Experiment gives Nb (Im-3m) a mean surface energy of 2.1 J/m² (high temperature, near melting point). SevenNet-0 (machine-learned potential) gives the (001) surface of Nb (space group Im-3m) (6.6 Å film) a γ_surf of 2.62 J m⁻².